DFT results

DFT-PBEsol run on ordered Sn0.3125Ge0.3125Si0.375 (P3m1, No. 156), Sb substitutional on Ge (site 5 of 5), 1 out of 15 finished: substitution energy E_sub = 0.5 eV
r2SCAN+SOC run on Cu3AsS4 (I-42m), N substituting for S, 1 in 16 (remark: doubtful: it includes the strain energy of another functional's geometry) finished: substitution energy E_sub = 1.9 eV
DFT-PBEsol run on Na5MoNO4 (Cmcm, No. 63), S substitutional on N, 1 out of 4 finished: substitution energy E_sub = 0.0 eV
optPBE-vdW run on half-Heusler MgNiSb, In substitutional on Mg, 1 out of 8 finished: substitution energy E_sub = 0.7 eV